compound, symmetry, system, theory, remark, result
amorphous InGaZn₄O₇ with an amorphous HfO₂ overlayer, -, "O vacancy with 2 N in place of 2 O beside it (charge +6; 1.3 Å into the amorphous InGaZn4O7 from the interface; nearest its centre are N at 1.5 Å, N at 1.9 Å and O at 1.9 Å) in a stack", PBEsol on HSE06 geometries, atoms' shifts narrowly missed their lab check; one small model of the interface; includes a wider rearrangement of the stack; an unsure alignment; atoms move off their sites; the defect has rebonded away from its first site, "initial-state Zn 2p core-electron binding energy shift (ΔCEBE) induced by the defect on one atom lying 2.9 Å from its centre, the lower in value of 2 classes at that radius 0.10 eV; defect-induced Zn 2p core-level binding energy shift (initial-state approximation, single atom at 2.9 Å from the defect centre, higher-valued of 2 groups there) 0.44 eV; change in initial-state O 1s binding energy caused by the defect at one atom 3.0 Å from its centre 0.98 eV; change in initial-state O 1s binding energy caused by the defect at one atom 3.1 Å from its centre 0.08 eV; change in initial-state O 1s binding energy caused by the defect at one atom 3.2 Å from its centre 1.31 eV; mean initial-state Zn 2p core-electron binding energy shift (ΔCEBE) induced by the defect on 2 atoms lying 3.5 Å from its centre 0.29 eV"
luzonite-type Ga₀.₇₅Al₀.₂₅As, -, "titanium interstitial (Tiᵢ), chemically ordered alloy", r2SCAN, the spin is unsure; a lower state may be missing, no. of unpaired e⁻ (charge +2) 2; no. of unpaired e⁻ (charge +1) 3; Ti local moment for q = +2 (PAW sphere) 1.41 μB; Ti local moment for q = +1 (PAW sphere) 1.78 μB
Rh(C2H4)2(acac) adsorbed on Rh(211) precovered with 7.9 O per nm², -, "1.78 nm² cell, acac: acetylacetonate", r2SCAN+rVV10//rev-vdW-DF2, the same calculation in rev-vdW-DF2 missed its lab check on clean surfaces; the surface itself rearranges; the slab's lower magnetic state isn't used; it binds differently on the clean surface, coverage-induced change in adsorption energy from the clean surface (positive if weaker) 1.34 eV
nickel monoaluminide, "Pm-3m, #221", "vanadium at the aluminum position, chemical potentials bounded by the elemental phases or spontaneous vacancy formation, competing compounds not considered", RPBE on r2SCAN geometries, not checked against measurements, dissolution energy of V from bulk V (Ni-rich) -0.06 eV; dissolution energy of V from bulk V (Al-rich) 0.98 eV
"V_O filled by two H in amorphous In-Ga-O, In:Ga = 1:1", -, site-averaged value, HSE06 (relaxed in HSE06) + transition-state theory with r2SCAN prefactors, "a learned potential made the glass; not checked against measurements; leaves out hops that are too fast for the theory, which lowers the mean", "log10 rate constant (s⁻¹) at 100 °C for M–H → M′–H transfer over the lowest barrier, q = 0 -3.1; log10 rate constant (s⁻¹) at 250 °C for M–H → M′–H transfer over the lowest barrier, q = 0 1.5; log10 rate constant (s⁻¹) at 400 °C for M–H → M′–H transfer over the lowest barrier, q = 0 4.1"
NiSi, Pnma, "randomly placed Mg atoms on Si sites, 12.0 per 100 lattice sites, or 24% of the Si sites", PBEsol, "a cell changed shape, which a film might not allow", "g(EF), electronic density of states per atom at the Fermi level 0.32 states/(eV atom)"
loss of H⁺ and H₂O from [Ti(C₆H₇O₇)(OH)(H₂O)₃]²⁺ to give [Ti(C₆H₆O₇)(OH)(H₂O)₂]⁺ in aqueous solution, -, "ligand, in any protonation state: citrate", r2SCAN-D4/SMD//B3LYP-D4 with no outer waters and a literature proton hydration energy, the same calculation in ωB97M-V/SMD missed its lab check; the method's mean absolute error on like measurements is 4.0 log units, negative base-10 logarithm of the acid dissociation constant at 25 °C -9.7
acid dissociation [Sr(C₃H₂O₄)(H₂O)₇] ⇌ [Sr(C₃H₂O₄)(OH)(H₂O)₅]⁻ + H₂O + H⁺ in aqueous solution, -, "ligand, in any protonation state: malonate", PBE0-D3(BJ)/SMD//B3LYP-D4 with 12 explicit outer waters, the same calculation in ωB97M-V/SMD missed its lab check; the method's mean absolute error on like measurements is 2.2 log units, negative base-10 logarithm of the acid dissociation constant at 25 °C 13.0
"alpha-cristobalite SiO₂ (101) surface, single silanol coverage 4.9 /nm²", -, "reaction O-GaCl2* + H → O-GaCl* + HCl (ligand's removal by a hydrogen atom; following O-H* + GaCl3 → O-GaCl2* + HCl; the grafted Ga is bonded to one O and one OH of the surface), 1.63 nm² simulation cell", r2SCAN+rVV10, not checked against measurements, "reactant adsorption energy (negative if bound) -0.10 eV; energy of the separated products relative to the separated reactants -0.01 eV; reaction energy from separated reactants to adsorbed products, before desorption -0.41 eV; energy cost of desorbing the gaseous product from the surface 0.40 eV"
CO adsorbed on a (111) iridium surface already carrying 7.8 CO per square nanometer, -, periodic surface cell of 1.03 square nanometres, RPBE//rev-vdW-DF2, "the same calculation in rev-vdW-DF2 missed its lab check on clean surfaces; the layer rearranges into a higher form than its reference, and a lower one may exist", "surface binding energy of the adsorbate, Eb (negative if bound) -0.95 eV; coverage-induced change in adsorption energy from the clean surface (positive if weaker) 0.84 eV"
"initially bare monoclinic HfO2(-111), after adding 10.7 HF per nm²", -, "one impact of a neutral 25 eV Ar atom, incident along the normal, on a line that passes 1.26 Å from H 0.3 Å below the top and 1.79 Å from F 0.2 Å below the top, slab at 0 K, depths below the host's highest atom, negative above it", r2SCAN molecular dynamics, "one trajectory, not a mean", r(projectile–nearest atom) at t = 35.8 fs 1.69 Å; r(projectile–nearest atom) at t = 44.8 fs 1.96 Å; r(projectile–nearest atom) at t = 84.7 fs 2.18 Å; r(projectile–nearest atom) at t = 118.7 fs 2.60 Å; r(projectile–nearest atom) at t = 134.4 fs 2.82 Å; r(projectile–nearest atom) at t = 166.2 fs 3.27 Å
β-gallia, "C2/m, #12", "zirconium-vacancy pair (Zr_{Ga}–V_{Ga}), Ga site of CN 4 (mean Ga–O 1.84 Å) plus Ga site of CN 6 (mean Ga–O 2.00 Å), net spin 1 μB at charge -1, 0 μB at charge -2, metastable at charges -1 and -2", DD-r2SCAN, "one charge is never the lowest (negative U); the host also self-traps holes; such barriers missed their lab check, and real ones can be far lower", Marcus barrier height for hole trapping at the defect with charge -2 0.47 eV
amorphous indium zinc oxide with an atomic In:Zn ratio of 2:1, -, "O atom (bonded to 2 In and 1 Zn; 1.79 Å from the defect) at interstitial H (charge -1; as a hydroxyl; nearest metals Zn at 2.1 Å, Zn at 2.4 Å, In at 2.7 Å, In at 2.8 Å and In at 2.9 Å)", r2SCAN, "not checked against measurements; a learned potential made the glass; it may ionize in a larger cell; metals trap two of the electrons, and in HSE06 such forms are almost never as stable as charge +1; without the cell's charged background, about 0.2 eV higher per unit of positive charge; with the core hole its sign may differ", "ΔEB(O 1s, initial state) with respect to the pristine-film O average 0.29 eV; initial-state O 1s core-level shift (CLS) from the same atom's binding energy in the pristine structure 0.13 eV"
4H-silicon carbide, -, "aluminum-oxygen pair (Al_{Si}–O_{C}), 4H polytype, charge 0, spin 1/2, on the hexagonal site of C and the quasi-cubic site of Si, about C1 symmetry, nucleus: Si with 4 C at 1.87 to 1.89 Å, 2.9 Å from the atom with the most spin, the 3rd highest in isotropic coupling's size of 3 such", r2SCAN on HSE06 geometries, -, site spin magnetisation (Voronoi-cell integration) 0.030 electrons
wurtzite AlN, P63mc, "Ge on Al's site next to O on N's site, charge -1, spin 1/2, about C1 symmetry, nucleus: Al with 4 N at 1.87 to 1.90 Å, 5.04 Å from the atom with the most spin", DD-PBE0 on HSE06 geometries, this charge is never the stable one, ²⁷Al CQ 2.67 MHz; site spin magnetisation (Voronoi-cell integration) 0.006 electrons
an extra Sb atom in hydrogenated amorphous silicon carbide (SiC:H) with 42% H, -, mean over cells' lowest sites, r2SCAN+rVV10 on r2SCAN geometries, not checked against measurements; the glass is a bond-switching model, (+/0) CTL above the VBM 0.63 eV; (0/-) CTL above the VBM 1.90 eV
amorphous gallium zinc oxide with an atomic Ga:Zn ratio of 2:1, -, "O atom (bonded to 2 Ga and 1 Zn; 2.96 Å from the defect) at an O vacancy holding one H (charge +1; as H on metal; the missing O was bonded to 2 Ga and 1 Zn; nearest metals Zn at 1.7 Å, Ga at 1.8 Å, Ga at 3.1 Å, Ga at 3.3 Å and Ga at 3.3 Å)", LAK on r2SCAN geometries, such values missed their lab check; a learned potential made the glass, C_Q(¹⁷O) 5.08 MHz
unsupported 8-cation-layer ZrO₂ (112) slab cleaved from the tetragonal P42/nmc phase, -, "bare slab, lateral cell dimensions optimized, areas based on the original cut, indices in the 3.6 × 3.6 × 5.2 Å basis", r2SCAN on r2SCAN+rVV10 geometries, "not checked against measurements; the film left that phase as it relaxed, and what it became depends on the search", "surface excess energy per unit area relative to the parent crystal, averaged over both sides 1.055 J/m²; energy measured from that of the bulk P21/c monoclinic structure 384.3 meV per cation"
C, Fd-3m, "Ag on C's site, charge 0, spin 3/2, about Td symmetry, nucleus: C with 4 C at 1.54 to 1.56 Å, 2.96 Å from the atom with the most spin, mean of 12 alike", r2SCAN on HSE06 geometries, -, site spin magnetisation (Voronoi-cell integration) 0.017 electrons
"Hf₀.₅Zr₀.₅O₂:(Ba,Ta) in the polar Pca2₁ phase, on 6.25% and 12.5% of cation sites respectively", -, "cell relaxed to zero stress, single Hf₁₃Zr₁₃Ta₄Ba₂O₆₄ SQS, all units switched together through Pbcm, oxygen penetrating the cation planes", LDA, not checked against measurements, "ferroelectric switching barrier 87.8 meV per formula unit; ΔE between final and initial polarization states, E_final − E_initial, with dopants kept on their original sites 2.5 meV per formula unit; half the switched polarization along c 62.8 μC cm⁻²"
Mo(PF₃)₆(g) + O₂(g) → Mo(s) + 2 POF₃(g) + 4 PF₃(g), -, -, rev-vdW-DF2, "this method missed its lab check, putting depositions too far uphill", reaction energy (electronic) -2.48 eV; ΔG at 200 °C with each gas at 1 bar -5.91 eV; ΔG at 300 °C with each gas at 1 bar -6.56 eV; ΔG at 400 °C with each gas at 1 bar -7.19 eV
Al dangling bond (backed by three N) with added NH2 near the interface of Si3N4 on the polar faces of Al0.25Ga0.75N, -, "0.7 Å into Al₀.₂₅Ga₀.₇₅N from its metal-face (0001) plane, which forms interface 1 with Si₃N₄", r2SCAN, one site in one model; its depth differs with its charge; this method missed its lab check, "relaxed N-H bond length, charge 0 1.013 Å; N-H stretch harmonic vibrational frequency in the 0 charge state 3437 cm-1; anharmonic nitrogen-hydrogen stretching wavenumber, charge 0 3240 cm-1; harmonic vibrational frequency of the N-D stretch, charge 0 2511 cm-1; N-D stretch frequency including anharmonicity, defect charge 0 2406 cm-1"
bare Al(111), -, "band of the skeletal bend at CH bonded to two C (mixed with the bend of CH bonded to two C; the higher in wavenumber of 2 such; one mode per cell) at the reacting site after the step RuCp2 → Ru(C5H5)* + C5H5*, 1.1 nm² cell", r2SCAN+rVV10, not checked against measurements; the product may have lower forms, IR intensity per cell from the dynamic dipole normal to the surface 1.5 km/mol
Al on Ga's site near the interface of amorphous SiO2 on β-Ga2O3(-201), -, 2.5 Å on the β-Ga₂O₃ side of interface 1, HSE06, one site in one model; a metastable level; this method missed its lab check, E(+1/0) − EV(β-Ga₂O₃) 0.81 eV